Calculated properties

With HSE06-D3(BJ)//r2SCAN+rVV10 with a CCSD(T) cluster correction, we obtain for the etch step (*N)3SiF + HCl(g) → (*N)2SiClF + *NH (HCl breaking the Si-N back bond) on NH2/NH-terminated a-Si3N4 (4.3 NH2 nm⁻², 4.3 NH nm⁻²) (Si site, starting coordination 1 F (1.61 Å) + 3 N (1.74, 1.74, 1.75 Å), rupture of the 1.74 Å bond, lateral cell area 1.16 nm²) (remark: not checked against measurements; a proton is already shared or passed in the adsorbed state; one patch of a glass that a learned potential made; one site of one small amorphous model; the surface is metastable, as it has a lower form) a pre-reaction adsorption energy (negative = favorable) of -0.92 eV.
Calculations on an O atom (neighbours Ga at 1.84 Å (which has 4 O), Ga at 1.85 Å (4 O), Ga at 2.02 Å (4 O)) in a-Ga-Zn-O (cation ratio Ga:Zn = 5:1) (no defects, quench #5, broadening = 1 eV, energy calibrated to expt. ZnO peak) with r2SCAN with a full core hole (remark: not checked against measurements; a learned potential made the glass) yield an O K-edge XAS peak cross-section (1st of 3 peaks) of 1.13 Mb, a X-ray absorption cross-section σ at the 2nd of 3 O K-edge peaks of 1.12 Mb and an O K-edge XANES intensity at the top of peak 3 of 3 (as a cross section) of 0.36 Mb.
With HSE06 hybrid DFT, we obtain for Sn on Mg's site in MgZnSe2 in P-4m2 (an ordered alloy) a d_min(Sn–Se), q = +2 of 2.53 angstrom, an off-center distance of the Sn dopant, charge state +2 of 0.01 angstrom, a d_min(Sn–Se), q = 0 of 2.82 angstrom and an off-center distance of the Sn dopant, charge state 0 of 0.02 angstrom.
Calculations on an H atom (of a hydroxyl; nearest O at 0.982 and 1.69 Å; its O has In at 2.11 Å (which has 6 O), In at 2.25 Å (5 O), In at 2.26 Å (6 O)) at interstitial H (charge -1; as a hydroxyl; nearest metals Zn at 2.2 Å, In at 2.3 Å, In at 2.6 Å, In at 2.8 Å and In at 3.4 Å) in a-In-Zn-O (cation ratio In:Zn = 5:1) with r2SCAN meta-GGA (remark: such values missed their lab check, which had only other elements; a learned potential made the glass; it may ionize in a larger cell; metals trap two of the electrons, and in HSE06 such forms are almost never as stable as charge +1) yield a ²H quadrupole coupling constant C_Q of 0.236 MHz and an EFG asymmetry parameter η of 0.04.
Calculations on F on O's site next to N on O's site in rutile GeO2 in P42/mnm (charge +1, spin 1/2, about C2v symmetry, nucleus: O with 3 Ge at 1.88 to 1.91 Å, 3.18 Å from the atom with the most spin, mean of 2 alike) with r2SCAN on HSE06 geometries (remark: in a test radical the isotropic part was over 25% off the all-electron value) yield a ¹⁷O Fermi contact term of 0.52 MHz and an anisotropic part b of the ¹⁷O hyperfine interaction (A∥ = a_iso + 2b) of -0.74 MHz.
With r2SCAN meta-GGA, we obtain for an In atom (neighbours O at 2.07, 2.13, 2.16, 2.17 and 2.22 Å; nearest metal Ga at 2.97 Å; 5.39 Å from the defect) at an O vacancy with one H 3.9 Å away (charge 0; as H on metal; the missing O was bonded to 2 Ga and 1 Zn; the metals nearest to the vacant site are Zn at 1.4 Å, Ga at 1.9 Å, Ga at 2.3 Å, Zn at 3.1 Å and Zn at 3.7 Å) in amorphous phase of In-Ga-Zn-O with 1:3:2 cation stoichiometry (remark: not checked against measurements; a learned potential made the glass; this method's Ga and In couplings were 30 to 70% too small in two measured radicals; the isotropic part lacks core polarization; this form is never the stable one in HSE06) an A_iso(¹¹⁵In) of 36.8 MHz, a principal ¹¹⁵In hyperfine coupling constant of least magnitude of 34.6 MHz, an intermediate-magnitude principal value of the ¹¹⁵In hyperfine tensor of 34.7 MHz and a largest-magnitude eigenvalue of the In-115 hyperfine matrix of 41.2 MHz.
With LAK on r2SCAN geometries, we obtain for a Zn atom (bonded to 4 O; 2.91 Å from the defect) at an O vacancy (charge +2; the missing O was bonded to 2 In and 2 Zn; nearest metals Zn at 2.1 Å, Zn at 2.5 Å, In at 2.5 Å, Zn at 2.9 Å and In at 2.9 Å) in a-In-Zn-O (cation ratio In:Zn = 1:3) (remark: such values missed their lab check; a learned potential made the glass; includes a lasting rearrangement of the glass) a ⁶⁷Zn C_Q of -19.1 MHz.
Calculations on a complex of silicon at the gallium position and a gallium vacancy (Si_Ga–V_Ga) in hexagonal gallium(III) nitride (spin state with total moment 1 μB for defect charge -1 and 0 μB for defect charge -2) with r2SCAN meta-GGA yield a mass-weighted structural difference ΔQ = (Σ mi ΔR_i²)^½ between charge states -1 and -2 of 1.41 amu^½ Å and a maximum ionic displacement between the -1 and -2 charge states of 0.09 angstrom.
With r2SCAN meta-GGA, we obtain for an O atom (bonded to 2 In and 1 Ga; 3.86 Å from the defect) at interstitial H (charge -1; as a hydroxyl; nearest metals Ga at 2.3 Å, Ga at 2.6 Å, In at 2.6 Å, Ga at 2.6 Å and In at 2.7 Å) in amorphous In-Ga oxide (In:Ga = 1:1) (remark: such values missed their lab check; a learned potential made the glass; metals trap two of the electrons, and in HSE06 such forms are almost never as stable as charge +1; includes a lasting rearrangement of the glass) a C_Q(¹⁷O) of 5.27 MHz and an EFG asymmetry parameter η of 0.34.
With ωB97M-V/SMD//B3LYP-D4, we obtain for the first transition state in the aqueous cleavage of the Si-Si bond of SiH3-SiH3 (a cluster model of silicon) by F⁻ (no further explicit waters, etchant at 1 mol/L, associative path; at this point: Si-F forms) a bond order (Wiberg) of the Si–Si linkage to the departing fragment of 1.01, a partial charge on the central Si from IAO population analysis of 0.39 e and an IAO partial charge of the leaving silicon atom of 0.39 e.
With rev-vdW-DF2, we obtain for isolated calcium adatom on an unsupported 2H-WS2 monolayer (remark: depends on the cell's size; not checked against measurements) a binding energy of the free neutral atom to the sheet (positive if bound) of 1.12 eV.
Calculations on Be on Ga's site next to a vacancy of As in zinc-blende GaAs in F-43m (net spin 0 μB at charge +2 and 1 μB at charge +1) with HSE06 hybrid DFT (remark: one charge is never the lowest (negative U)) yield a (+/2+) defect level above the top of the valence band of 0.53 eV and a (+/2+) defect level below the bottom of the conduction band of 0.82 eV.
With r2SCAN meta-GGA, we obtain for diffusion of the pair of substitutional S and a vacancy on Al sites in bulk CsCl-type NiAl (remark: not checked against measurements; the defect's lowest form includes an antisite, and might come apart) a diffusion barrier of 2.32 eV.
With r2SCAN on PBEsol geometries, we obtain for a random distribution of Ti on the Al sublattice of tetragonal CuAl2 (copper dialuminide) in I4/mcm (defect-to-lattice-site ratio 2.9:100, corresponding to 4% of the aluminum positions) an approximate Cu share of the projected DOS at the Fermi level of 45 %, an approximate Al share of the projected DOS at the Fermi level of 34 % and an approximate Ti share of the projected DOS at the Fermi level of 22 %.
With r2SCAN on r2SCAN+rVV10 geometries, we obtain for a free-standing (100) film of 6 cation layers cut from polar orthorhombic (Pca21) HfO2 (polar axis c, 1×2 cell, bare, doped with 1 Ta for Hf and 1 N for O per 51 Å² cell, dopants in the outermost cation layer) (remark: the same calculation in r2SCAN+rVV10 missed its lab check; the doped film is only metastable with the dopants in the middle) a Ta segregation energy relative to the central layer of the film, negative for favorable segregation of -0.720 eV per Ta.
Calculations on a sodium adatom on palladium (111) with DFT (PBEsol) (remark: the same calculation in r2SCAN+rVV10 missed its lab check on barriers) yield a hopping barrier along the easiest diffusion direction of 0.019 eV.
With ωB97X-D3(BJ), we obtain for the entrance-channel complex of the gas-phase TaI5 + GeH3 → TaI4 + GeH3I abstraction (spin multiplicity 2) a r(Ta–I) of the scissile bond of 2.68 angstrom, a Ta–I Mayer BO (bond cleaved in the reaction) of 1.14, a Ge-I internuclear distance for the bond formed in going from reactants to products of 3.47 angstrom and a MBO(Ge–I) for the bond formed during the reaction of 0.09.
Calculations on an O atom (bonded to 2 In and 2 Zn; 2.66 Å from the defect) at interstitial H (charge -1; as H on metal; nearest metals Zn at 1.7 Å, Zn at 1.9 Å, In at 2.3 Å, Ga at 2.4 Å and Zn at 3.1 Å) in amorphous phase of In-Ga-Zn-O with 5:1:3 cation stoichiometry with HSE06 on r2SCAN geometries (remark: such values missed their lab check; a learned potential made the glass; usually not the lowest form at this charge) yield a C_Q(¹⁷O) of 2.79 MHz.
With r2SCAN+rVV10, we obtain for tin-doped o-HfO2 (Pbcn), dopant content 6.25% of cation sites (epitaxially strained to the (001) plane of the polar phase at -2% biaxial strain, in its own lowest-energy orientation, single Hf30Sn2O64 SQS) a crystal volume per cation-sublattice site of 36.06 Å^3 and a σin-plane, mean (+ tensile, − compressive) of -2.2 GPa.
Calculations on Si dangling bond with two Si and one O back bonds near the interface of Si(001) with an Al2O3/SiO2 stack (0.5 Å into the Si from interface 1, the upper (001) face of Si against SiO2, total charge 0, reaction: Si• + H2 → Si-H + H) with LC-ωPBE (remark: one path at one site in one model; the released atom ends up bonded, not free; the same calculation in HSE06 missed its lab check) yield a forward activation energy of 0.85 eV, a reverse activation energy of 0.68 eV and a reaction energy ΔEr (EFS − EIS) of 0.17 eV.
Calculations on an O atom (neighbours Ga at 1.91 Å (which has 3 O), Ga at 2.06 Å (6 O), In at 2.16 Å (4 O), In at 2.29 Å (6 O); 3.27 Å from the defect) at an O vacancy holding one H (charge -1; as H on metal; the missing O was bonded to 1 In, 2 Ga and 1 Zn; nearest metals Ga at 1.8 Å, In at 1.9 Å, Ga at 2.3 Å, Zn at 2.3 Å and Ga at 3.5 Å) in amorphous phase of In-Ga-Zn-O with 3:2:1 cation stoichiometry with r2SCAN meta-GGA (remark: such values missed their lab check; a learned potential made the glass; metals trap two of the electrons, and in HSE06 such forms are almost never as stable as charge +1) yield a C_Q(¹⁷O) of 2.78 MHz and an EFG asymmetry parameter η of 0.24.
Calculations on the 1/2⟨111⟩ 71° mixed dislocation in Nb in Im-3m (Burgers vector 1/2⟨111⟩, line along ⟨111⟩, glide plane (110), dipole array with cores 23 Å apart) with DFT (PBEsol) (remark: not checked against measurements) yield a dislocation formation volume per unit length of 1.2 Å³/Å.
Calculations on an O atom (bonded to 2 In and 1 Ga; 3.24 Å from the defect) at an O vacancy (charge 0; the missing O was bonded to 2 In and 1 Ga; nearest metals Ga at 1.4 Å, In at 2.0 Å, In at 2.0 Å, Ga at 3.1 Å and Zn at 3.1 Å) in low-density amorphous structure of InGaZnO4 at 4.75 grams per cubic centimetre with HSE06 on r2SCAN geometries (remark: such values missed their lab check; a learned potential made the glass) yield a C_Q(¹⁷O) of 5.46 MHz.
With r2SCAN+rVV10, we obtain for antipolar orthorhombic (Pbca) ZrO2 co-doped with 12.5 cat.% Y and 6.25 cat.% W (0 GPa, Zr26Y4W2O64 quasirandom supercell, single configuration) an ECN(Y) of 6.9, a mean bond length around Y of 2.269 angstrom, an ECN(Zr) of 6.7, a mean bond length around Zr of 2.147 angstrom, an ECN(W) of 6.1 and a mean bond length around W of 1.960 angstrom.
With rev-vdW-DF2, we obtain for the reaction Ni(CH2CHCH2)(Cp)* → Ni(CH2CCH2)(Cp)* + H* on Si-terminated NiSi2(111) precovered with 5.2 I per nm² (1.15 nm² cell) (remark: this method missed its lab check on clean surfaces' barriers; any barrier to entering the layer is left out) an apparent activation energy relative to the gas-phase reactant of 0.06 eV.
With RPBE//r2SCAN+rVV10, we obtain for the etch step CH3F(g) → CH3 (on 1 As) + F (on 1 Ga) (CH3F breaking its C-F bond) on clean In0.5Ga0.5As(110) surface (A_cell = 1.46 nm²) (remark: not checked against measurements; the alloy is an ordered stand-in) a pre-reaction adsorption energy (negative = favorable) of 0.00 eV and an energy of reaction (infinitely separated reactants to product) of -0.91 eV.
With BEEF-vdW on rev-vdW-DF2 geometries, we obtain for an ordered monolayer of the amine C4H11N (R-NH2 → RNH2*, R = butyl) on clean rutile SnO2(110) (coverage 2.33 molecules nm⁻², 1 per surface cell) (remark: this kind of calculation missed its lab check; sensitive to the slab's thickness; such changes were mostly too negative) a work function change upon coating (vacuum level shift, no band bending) of -2.02 eV.
With DFT (PBEsol), we obtain for the band of the umbrella of CH3 bonded to Si (one mode per cell) at the reacting site after the step SiH3CH3(g) → SiH2CH3* + H* (at the two atoms of one dimer (bare Ge and bare Ge)) on clean Ge(001)-2×1 (2.6 nm² cell) (remark: not checked against measurements; the product may have lower forms; rough, from few k-points) an IR intensity per cell summed over both in-plane directions of 2.0 km/mol.
With DD-PBE0 on HSE06 geometries, we obtain for Ca on Al's site next to interstitial Cu in α-Al2O3 in R-3c (charge +2, spin 1, about C1 symmetry, nucleus: O with 4 Al at 1.90 to 2.13 Å and 1 Cu at 1.92 Å, 1.92 Å from the atom with the most spin) a ¹⁷O Fermi contact term of -20.9 MHz, an anisotropic part b of the ¹⁷O hyperfine interaction (A∥ = a_iso + 2b) of -14.9 MHz and a spin density integrated over the atom's Voronoi cell of 0.154 electrons.
With r2SCAN meta-GGA, we obtain for an O atom (bonded to 4 Ga; 2.98 Å from the defect) at interstitial H (charge -1; as H on metal; nearest metals Ga at 1.5 Å, Ga at 2.6 Å, Ga at 2.6 Å, Ga at 2.7 Å and Ga at 3.4 Å) in amorphous Ga2O3 (remark: not checked against measurements; a learned potential made the glass; usually not the lowest form at this charge; without the cell's charged background, about 0.2 eV higher per unit of positive charge; with the core hole its sign may differ) an O 1s XPS binding energy shift (initial-state approximation) referenced to the mean of all O sites in the defect-free film of -0.13 eV and a defect-induced initial-state shift in the O 1s binding energy of the same atom of 0.07 eV.
With PBE0-D3(BJ)/SMD//B3LYP-D4, we obtain for the aqueous Ga–As oxidation reaction between H2O2 and the Ga(OH)2(H2O)–AsH2 molecular cluster model of GaAs (multistep oxidation in 1 M etchant with 6 extra explicit solvent waters) (remark: this method missed its lab check; the metal has fewer neighbors than in many solids, so may react far more easily than its film; the metal may hold too few waters; ωB97M-V's barriers on metals are below measured ones) a maximum Gibbs energy rise from the reactants or any minimum to a later transition state at 25 °C of 99.1 kJ/mol and a log10 of the Eyring rate constant per bond (s⁻¹) at 25 °C and 1 M etchant of -4.6.
Calculations on the etch step *WBr4 + *Br → WBr5(g) (the W is an adatom, and takes Br from the terrace) on W(110) with 0.9 Br/nm² on the terrace (1.13 nm² slab cell) with RPBE//r2SCAN+rVV10 (remark: not checked against measurements; its electronic state is in doubt; the open-shell product is less sure) yield a product desorption energy from the most stable adsorption geometry found of 3.82 eV.